Computed values

Calculations on wurtzite AlN:Mg (12.5% of cation sites) with compensating N vacancies (4.17% of N sites) (fully relaxed, single Al$_{42}$Mg$_6$N$_{46}$ SQS) with r²SCAN (remark: not checked against measurements) yield a lattice constant a of 3.151 Å and a unit-cell parameter c of 5.010 Å.